Computed values

monoclinic Mg$_3$HfTiMnN$_6$ (C2) by WC (remark: doubtful: it includes the strain energy of another functional's geometry) => E$_{mix}$ (ref. Mg$_3$HfTi$_2$N$_6$ and Mg$_3$HfMn$_2$N$_6$, both C2/m) 6.792 meV atom⁻¹